Formula & Method & Remark & Result \\
\hline
film of Pm-3m MgPd(111) on R-3m strontium uranate (01-12) & r²SCAN+rVV10 & this method failed a lab check: work of separation & work of separation 1.25 J/m² \\
film of Fm-3m gold(111) on Pnma dicalcium germanide (100) & r²SCAN+rVV10 & this method failed a lab check: work of separation & work of separation 1.58 J/m² \\
R-3m Bi2Te3(0001) on C2/c NdNbO4(22-1), fit 2 & r²SCAN+rVV10 & - & work of separation 0.392 J/m²; shortest distance across 2.90 Å; interface dipole -0.243 eV \\
film of I-4 zinc indium telluride (100) on P4_2/mnm iron trigallide (001) & r²SCAN+rVV10 & - & work of separation 1.26 J/m²; shortest distance across 2.48 Å; interface dipole 1.02 eV \\
film of Fm-3m platinum(111) on P6/mmm ThNi2(0001), lattice match 2 & r²SCAN+rVV10 & - & work of separation 4.59 J/m²; shortest distance across 2.71 Å; contact potential 2.72 eV \\
film of I4/mcm pentamolybdenum trisilicide (110) on P2_1/c NdCuS2(001) & r²SCAN+rVV10 & this method failed a lab check: work of separation & work of separation 1.98 J/m² \\
PtI4 homobilayer & r²SCAN+rVV10 & - & work of separation 0.268 J/m²; shear stiffness 15.0 GPa/nm; gap between the layers' outermost nuclei 1.23 Å \\
P42/nmc ZrO2(100) on P42/mnm MgF2(110) & r²SCAN+rVV10 & - & work of separation 0.934 J/m²; shortest distance across 2.04 Å; interface dipole -1.14 eV \\